SrSc3As3 (space group R3m) by DFT (r2SCAN) (remark: the magnetic order is undecided) -> magnetic moment per atom 0.0 μB/atom
MnCo4Ir2B5 (space group P-3m1) by DFT (r2SCAN) -> volume per atom 10 Å³/atom
ordered Cs0.75Na0.25Fe3O5 (space group Fm-3) by r²SCAN+U -> volume per atom 16 Å³/atom
BiAlRuTe5 (space group P-3m1) by r²SCAN+rVV10 (remark: the magnetic order is undecided) -> magnetic moment per atom 0.0 μB/atom